Computed values

According to PBE0-D3(BJ), the gas-phase reaction Y(NMe2)3 → YH(NMe2)2 + MeN=CH2 (remark: not checked against measurements; the saddle lies below the separated products) has an enthalpy of activation, ΔH‡, at T = 298 K for one step of 106.9 kJ/mol and a one-step activation entropy at 298 K and 1 bar of 2 J/(mol K).

At the HSE06 hybrid DFT level, free-standing monolayer WS2 (2H) under 2% biaxial tension shows a calculated band gap of 1.87 eV.

According to GGA-PBEsol, the band of the antisymmetric Si-O stretch of O bonded to two Si (one mode per cell) at the reacting site after the step O-H* + Si(nPr)Cl3 → O-Si(nPr)Cl2* + HCl on α-cristobalite SiO₂(101) slab bearing 4.9 single silanols (≡Si-OH) per square nanometer of surface (cell covering 1.6 square nanometres) (remark: not checked against measurements; the product may have lower forms) has an infrared band strength per cell for out-of-plane polarisation of 300 km/mol.

At the RPBE + defect scattering theory level, AlRh (space group Pm-3m, no. 221) (remark: not checked against measurements; may not be converged with the cell's size) shows a vacancy resistivity per at.% of Rh in excess of stoichiometry, dilute limit, for vacant Al sites of 9.14 μΩ·cm and a vacancy resistivity per at.% of Al in excess of stoichiometry, dilute limit, for vacant Rh sites of 9.70 μΩ·cm.

At the ωB97M-V/SMD//B3LYP-D4 level, the third intermediate in the aqueous cleavage of the Si-N bond of Si(NHSiH3)3-NH2 (a cluster model of silicon nitride) by HO2⁻ (keeping its O-O bond) (3 further explicit waters, etchant at 1 mol/L, associative path; at this point: adduct) shows a Wiberg bond index of the Si–N bond to the leaving group of 0.38, a q_IAO(central Si) of 1.67 e and a net atomic charge of the leaving N from IAO population analysis of -0.74 e.

At the r2SCAN+rVV10 on rescaled r2SCAN geometries level, helium trapped by the scandium vacancy in ScAl₃ (space group Pm-3m, no. 221) (12 Al neighboring He, counting the cost of forming the Sc vacancy, chemical potentials from gas-phase He and elemental Sc) (remark: not checked against measurements) shows a solution energy without ZPE correction of 3.29 eV and a ΔE_sol (with r2SCAN ZPE correction) of 3.36 eV.

At the HSE06-D3(BJ)//r2SCAN+rVV10 level, the reaction O-H* + Hf(NEtMe)4 → O-Hf(NEtMe)3* + HNEtMe (Hf(NEtMe)4 = tetrakis(ethylmethylamido)hafnium) at a full inhibitor layer of bis(dimethylamino)dimethylsilane (bound by SiMe2(NMe2)2 + H* → SiC4H12N* + C2H7N; 1.7 per nm²), less one molecule per cell, on amorphous HfO₂ with 6.7 OH/nm² (cell footprint 1.19 nm²) (remark: not checked against measurements; one patch of a glass that a learned potential made; other bonds change too) shows an ETS − E(separated reactants) of -1.62 eV, a change in transition-state energy due to the inhibitor (inhibited − uninhibited, most favorable site on each) of 0.58 eV, an E(adsorbed products) − E(separated reactants) of -1.64 eV and a reaction energy to the fully separated products, referenced to the separated reactants of -2.68 eV.

At the transition-state theory on r2SCAN+rVV10 level, the reaction O-H* + AlMe2(OiPr) → O-AlMe2* + iPrOH (AlMe2(OiPr) = isopropoxodimethylaluminium) at a full inhibitor layer of acetylacetone (enol) (bound by Hacac + OH* → C5H7O2* + H2O; 3.6 per nm²) on amorphous Al2O3 with 7.2 OH per nm² (1.11 nm² cell, gas at 10 Pa) (remark: not checked against measurements; one patch of a glass that a learned potential made; the slab has a lower form; with estimated vibrations) shows a log₁₀ of the Arrhenius prefactor for the surface reaction starting from the adsorbed state, in s⁻¹, at 250 °C of 14.8 and a log10 of the first-order rate constant for reaction of the adsorbed species, in s⁻¹, at 250 °C of -7.2.

According to r2SCAN + T-matrix and Boltzmann transport, V on Zn's site in ZnInGaO4 (space group R3m) (ordered model, charge +3, no free-carrier scattering, 1e20 defects/cm³, averaged over directions) (remark: this method missed its lab check on dopants that give free carriers; the real, disordered material conducts heat much less well) has a κ_lat at 300 K with the defects modeled as pure mass disorder of 24.5 W/m·K.

According to scalar-relativistic ωB97M-V, the Cr + Ga system (two neutral atoms in free space) (lowest-energy electronic solution found, head-on encounter, energy as ECM) (remark: not checked against measurements) has a r_min at 1 eV of 1.964 angstrom, a r_min at 3 eV of 1.789 angstrom, a r_min at 10 eV of 1.524 angstrom, a r_min at 30 eV of 1.265 angstrom, a r_min at 100 eV of 0.991 angstrom and a r_min at 300 eV of 0.750 angstrom.

According to r2SCAN-D4//ωB97X-D3(BJ), the gas-phase dissociative ionization e⁻ + IrCp(CO)(SMe2) → Ir(CO)(SMe2)⁺ + Cp + 2 e⁻ (remark: not checked against measurements; a ground state's spin is unsure) has a thermodynamic energy threshold E_thr at 0 K of 10.79 eV.

According to DFT-LDA, wurtzite GaN with 12.5% Ca and 12.5% Hf on the cation sublattice (zero stress, single Ga₃₆Ca₆Hf₆N₄₈ SQS, monodomain state) (remark: not checked against measurements) has a C11 of 273 GPa, a C12 of 135 GPa, a C13 of 115 GPa, a C33 of 251 GPa and a C44 of 73 GPa.

At the LAK on r2SCAN geometries level, an O atom (bonded to 3 In and 1 Ga at 1.89 to 2.31 Å) in amorphous oxide with a metal composition of In:Ga:Zn = 10:1:1 (melt-quench model no. 3, without defects) (remark: such values missed their lab check; a learned potential made the glass; the sign means little, as η is near 1) shows a nuclear quadrupole coupling constant C_Q of ¹⁷O of -2.12 MHz.

At the B3LYP-D4/C-PCM with no outer waters level, aqueous [Fe(OH)4]⁻ (tetrahedral, sextet) shows a highest vibrational wavenumber in the harmonic approximation of 3805 cm⁻¹.

According to harmonic transition-state theory on RPBE//rev-vdW-DF2, the decomposition of chemisorbed or physisorbed Ti(NH₂)I₃ to surface-bound Ti(NH)I₃ and H on N/Ti-terminated TiN(100) has a log10 of the forward rate constant in s⁻¹ at 200 °C of 0.0, a log10 of the forward rate constant in s⁻¹ at 300 °C of 2.3, a log10 of the forward rate constant in s⁻¹ at 400 °C of 3.8 and a log10 of the reverse rate coefficient in s⁻¹ per surface site at 300 °C, for unit coverages of the reacting species of 6.4.

According to PBEsol + Landauer transport, the asymmetric 26.5° grain boundary (7 -12 4)/(-13 -6 2) (Σ19) in fluorite CoSi2 (remark: the same calculation in r2SCAN missed its lab check on pure metals' clean boundaries; a form of nearly equal energy has another resistance) has an area-normalized resistance of 1.78 fΩ m², a ⟨R⟩ for electrons impinging from the (7 -12 4) grain of 59.2 %, a ⟨R⟩ for electrons impinging from the (-13 -6 2) grain of 59.0 % and a Landauer–Büttiker conductance per unit area of 0.3328 ×10¹⁵ S/m².